{"formula": "LaNiRhAs2", "sg": "P4/nmm", "xc": "r2SCAN", "electrons per atom (filled shells, La 5d)": 2.2, "electrons per atom (filled shells, La 4f)": 0.2, "band centre from the Fermi level (filled shells, La 4f) [eV]": -2.18, "electrons per atom (filled shells, Ni 3d)": 8.8, "band centre from the Fermi level (filled shells, Ni 3d) [eV]": -2.43, "electrons per atom (filled shells, Rh 4d)": 8.3}
{"formula": "YSc2SnB", "sg": "P4/mmm", "xc": "r2SCAN", "electrons per atom (filled shells, Sn 5p)": 3.4, "band centre from the Fermi level (filled shells, Sn 5p) [eV]": -1.95, "electrons per atom (filled shells, B 2p)": 2.8, "band centre from the Fermi level (filled shells, B 2p) [eV]": -1.40}